DFT results

indium gallium zinc oxide (ZnInGaO4) (R3m), Pt_Ga; r²SCAN with HSE06 band edges (remark: spin-orbit coupling matters here, and is left out; less sure for a partly filled d or f shell; the host's gap may be too narrow); (+/0) thermodynamic transition level above the valence band edge: 1.13 eV; (+/0) thermodynamic transition level below the conduction band edge: 1.89 eV; (0/-) thermodynamic transition level above the valence band edge: 2.14 eV; (0/-) thermodynamic transition level below the conduction band edge: 0.88 eV
CHCNH2(a) → CCNH2(a) + H(a) on NiSi(111)-Ni/Si; harmonic transition-state theory on RPBE//rev-vdW-DF2; log10(k_1/s⁻¹), forward step, T = 200 °C: -6.6; log10(k_1/s⁻¹), forward step, T = 300 °C: -3.2; log10(k_1/s⁻¹), forward step, T = 400 °C: -0.7; log10 k_b (s⁻¹ per site, unit coverages) at 300 °C: 0.8; log10 of the reaction probability per gas-surface collision at 300 °C: -0.7
Ru(0001) with a terrace Cl density of 6.0 per nm², etch step *RuO + *Cl → RuOCl(g) (the Ru is an adatom, and takes Cl from the terrace), 1.01 nm² cell; r²SCAN+rVV10 (remark: not checked against measurements; other bonds change too; the product is barely a minimum); reverse barrier from the adsorbed products: 0.01 eV
β-silicon nitride, La_i, in the lowest form on its migration path; r2SCAN (remark: not checked against measurements); relaxation volume (charge state +3, electron reservoir at the VBM): 9.5 Å3; trace of the relaxation volume tensor for q = +3, E_F at the CBM: 16.4 Å3
the gas-phase dissociative electron attachment e⁻ + InCl(OMe) → InCl + OCH3⁻; ωB97M-V//ωB97X-D3(BJ) (remark: not checked against measurements); E_th (thermochemical, 0 K): -0.49 eV
In vacancy with added H near the amorphous HfO2/amorphous In2O3 interface, 3.0 Å into the amorphous In2O3 from interface 1; HSE06 (remark: one site in one model; includes a wider rearrangement of the stack; not checked against measurements); E_reaction (passivation, H2 reservoir) at E_F = E_midgap of amorphous In2O3, negative for exothermic: -2.51 eV
monoclinic HfO2 (P21/c), Au on Hf's site, net spin 0 μB at charge +1 and 1 μB at charge 0, in a metastable form at charge 0; r2SCAN (remark: one charge is never the lowest (negative U); the host also self-traps holes; such energies were too low in their lab check); vertical photoionization energy for hole emission from charge state +1: 2.23 eV
Al substituting for Sc at the Σ5 (310)[001] symmetric tilt grain boundary in L1_2-Al3Sc, substituting for Sc 1.9 Å from the boundary plane, one antisite atom per 1.06 nm²; r2SCAN (remark: not checked against measurements); E_seg relative to a substitutional site in bulk Al3Sc (negative if bound): -0.62 eV